Calculations on MgP2Sn (space group Pbam) with r²SCAN yield a formation energy per atom of -0.37 eV/atom.
With r²SCAN, we obtain for Ga3In5Mg4 (space group P-43m) a formation energy per atom of -0.12 eV/atom.
With r2SCAN+rVV10, we obtain for BeMgS3Zn (space group P2_1/c) a formation energy per atom of -1.15 eV/atom.
With r²SCAN, we obtain for MnRu (space group P-6m2) a formation energy per atom of -0.03 eV/atom.
With r2SCAN+rVV10, we obtain for AgTaSb2S6 (space group Pmc21) a formation energy per atom of -0.52 eV/atom.
Calculations on Ag3Br6Lu (space group P2/c) (no spin) with r2SCAN+rVV10 yield a formation energy per atom of -1.08 eV/atom.
With r²SCAN, we obtain for AlCu3O6 (space group P-1) a formation energy per atom of -1.13 eV/atom.
Calculations on O6SiSnZr (space group Pmna) with r2SCAN+rVV10 yield a formation energy per atom of -2.92 eV/atom.
With r2SCAN+rVV10, we obtain for Sc2Te5W (space group C2/m) a formation energy per atom of -0.82 eV/atom.
Calculations on HfMn2C2 (space group P-421m) with r²SCAN yield a formation energy per atom of -0.45 eV/atom.
Calculations on AgLaMgSe3 (space group C2/m) with r2SCAN+rVV10 yield a formation energy per atom of -1.49 eV/atom.
With r2SCAN+rVV10, we obtain for Y2NiSnSe6 (space group C2/m) a formation energy per atom of -1.24 eV/atom.
With r²SCAN, we obtain for Al2Si2Zn (space group Pmma) a formation energy per atom of 0.03 eV/atom.
Calculations on Cu3O6V (space group P-1) with r²SCAN yield a formation energy per atom of -1.34 eV/atom.
Calculations on Fe4GeSnV2 (space group P4/mmm) with r²SCAN yield a formation energy per atom of -0.03 eV/atom.
With r2SCAN+rVV10, we obtain for Fe4CoPd3Al8 (space group I4/mmm) a formation energy per atom of -0.50 eV/atom.
Calculations on Ag2Mo3Si5 (space group P4mm) with r²SCAN yield a formation energy per atom of -0.32 eV/atom.
Calculations on InN5Ti3 (space group P2/m) with r²SCAN yield a formation energy per atom of -1.27 eV/atom.
Calculations on Fe4Rh3Ir9 (space group Pm-3n) with r²SCAN yield a formation energy per atom of -0.10 eV/atom.
With r2SCAN+rVV10, we obtain for KNbSe2 (space group Cm) a formation energy per atom of -1.17 eV/atom.
With r²SCAN, we obtain for CaCd2Br6 (space group P-31m) a formation energy per atom of -1.45 eV/atom.
With r²SCAN, we obtain for Cu3NbO6 (space group Ia-3) a formation energy per atom of -1.38 eV/atom.
Calculations on Ru7Si8 (space group Pm-3m) with r²SCAN yield a formation energy per atom of -0.51 eV/atom.
With r2SCAN+rVV10, we obtain for AuSbTe3 (space group P21/m) a formation energy per atom of -0.05 eV/atom.
With r²SCAN, we obtain for N8Ta5Ti5 (space group P6_3/mmc) a formation energy per atom of -1.53 eV/atom.
With PBEsol, we obtain for B2NTaTi (space group P3m1) a formation energy per atom of -1.17 eV/atom.
With r²SCAN, we obtain for Al4C2Si (space group P2_1/m) (no spin) a formation energy per atom of -0.09 eV/atom.
Calculations on As2IrMgSe6 (space group C2/m) with r2SCAN+rVV10 yield a formation energy per atom of -0.38 eV/atom.
Calculations on Li5N (space group Pmmm) with r²SCAN yield a formation energy per atom of -0.28 eV/atom.
With r²SCAN, we obtain for BiNa3O4 (space group P2/c) a formation energy per atom of -1.54 eV/atom. As measured, it has a formation enthalpy of -288 kcal/mol (298 K).
Calculations on Cu3LaO6 (space group P2_1/m) with r²SCAN yield a formation energy per atom of -1.42 eV/atom.
Calculations on ReN (space group P63/mmc) with r²SCAN yield a formation energy per atom of 0.33 eV/atom.